DFT results

| formula | symmetry | system | method | remark | result |
|---|---|---|---|---|---|
| CuGa2AsS2 | I-4m2 | - | DFT (PBEsol) | - | frequency of the lowest Γ-point optical mode (negative values denote imaginary frequencies) 69.47 cm-1 |
| L12 Pt3Ni | Pm-3m | - | PBEsol+DMFT | - | max. long-lived d moment (PM state) 0.478 μB; largest instantaneous d-shell magnetic moment 1.075 μB; quasiparticle mass enhancement 1/Z 1.743 |
| CsAlSi | P-6m2 | - | GAM | without LO-TO splitting | highest phonon wavenumber at q = 0 (without LO–TO splitting) 424 cm-1 |
| Ag3SbTe4 | C2/m | - | MACE-MPA-0 (machine-learned potential) | - | formation energy per atom -0.08 eV per atom |
| Ru3CN2 | Amm2 | - | optB88-vdW | - | electronic density of states near the Fermi level (within about 0.2 eV) 0.648 states/eV per atom |
| Nb$_{2}$TiN$_{3}$ | P6$_{3}$/mmc | - | DFT-LDA | - | electronic density of states near the Fermi level (within about 0.4 eV) 0.362 states/eV per atom |
| MgZn5O6 | P31m | - | rigid-ion Morse (force field) | - | frequency of the lowest Γ-point optical mode (negative values denote imaginary frequencies) 115.4 cm-1 |
| NaSrBa$_{2}$ | P4mm | - | DFT (PBEsol) | - | formation energy per atom 0.03 eV per atom |
| Al$_{2}$TiSr$_{3}$O$_{9}$ | P$\bar{3}$m1 | (0001)-plane biaxial strain: -1% | MACE-MPA-0 (machine-learned potential) | without LO-TO splitting | highest phonon wavenumber at q = 0 (without LO–TO splitting) 689 cm-1 |
| Cu$_{3}$WTi$_{4}$ | P4/mmm | - | DFT-LDA | - | electronic density of states near the Fermi level (within about 0.2 eV) 1.241 states/eV per atom; spin polarisation near the Fermi level -0.27 %; largest single-site spin moment (m$_{max}$) 0.402 μB |
| Ti4Al3 | P6/mmm | - | HSE06 hybrid DFT | - | formation energy per atom -0.38 eV per atom |
| IrRu$_{3}$Sc$_{2}$ | R$\bar{3}$m | - | SevenNet-l3i5 (machine-learned potential) | - | G$_{Hill}$ 40.76 GPa; polycrystalline Young's modulus (Hill) 114.2 GPa; elastic stiffness coefficient c$_{11}$ 262.7 GPa; elastic stiffness coefficient c$_{12}$ 158.8 GPa; elastic stiffness coefficient c$_{13}$ 150.0 GPa; elastic stiffness coefficient c$_{33}$ 276.7 GPa |
| rubidium aluminium molybdate | P$\bar{3}$m1 | - | HSE06 hybrid DFT | - | theoretical E$_{g}$ (direct) 5.427 eV |
| SnAg$_{2}$SrGe | Imm2 | - | DFT (PBEsol) | without LO-TO splitting | highest phonon wavenumber at q = 0 (without LO–TO splitting) 214 cm-1 |
| Cu$_{2}$Nb | I4/mmm | - | DFT (PBEsol) | - | mean atomic volume 13.4 Å^3/atom |
| GaLa$_{3}$Mg$_{2}$ | Cmmm | - | DFT (PBEsol) | doubtful: the average over energy may be far from the value at the Fermi level itself, and can even change the other way | electronic density of states near the Fermi level (within about 0.2 eV) 1.024 states/eV per atom |
| Li$_{2}$RbCsBrCl$_{3}$ | Cm | - | PET-MAD-S 1.6 (machine-learned potential) | - | frequency of the lowest Γ-point optical mode (negative values denote imaginary frequencies) 38.56 cm-1 |
| NbYN$_{2}$ | P6$_{3}$/mmc | - | MS-B86bl | - | electronic density of states near the Fermi level (within about 0.2 eV) 0.011 states/eV per atom |
| Al$_{2}$CuLiO$_{4}$ | R$\bar{3}$m | (2+2) SL | rSCAN | - | theoretical electronic band gap 2.13 eV |
| AlAgZr$_{2}$ | P4/mmm | +0.5% strain applied along the [110] axis | r2SCAN meta-GGA | - | mean atomic volume 19.4 Å^3/atom |
| ordered PbZnSe₀.₅S₀.₅Te | Pm | - | N12 | - | formation energy per atom -0.37 eV per atom |
| Na$_{2}$RbSbSeS$_{3}$ | Cm | - | DFT (PBEsol) | doubtful | CBM effective mass 0.88 m0 |
| Ir$_{2}$Fe$_{3}$Cr$_{3}$N$_{2}$ | Fmmm | - | PET-OMat-S (machine-learned potential) | - | elastic-constant Debye temperature T$_{D}$ 468.4 K |
| AlGa$_{2}$Sc$_{2}$N$_{5}$ | R3m | - | r2SCAN meta-GGA | - | crystallographic density D$_{x}$ 4.372 g/cm3; average nearest-neighbor distance 1.960 Å; lattice constant a 3.262 Å; unit-cell edge length c 40.35 Å; mean distance between the scandium site and the 4 closest atoms 2.060 Å |